Calculated properties

Compound, Symmetry, Case, Method, Remark, Highest-frequency Γ mode without LO–TO splitting [cm⁻¹]
BaNi2P2, "I4/mmm, tetragonal", +3.6% equibiaxial strain in (001), r2SCAN, without LO-TO splitting, 319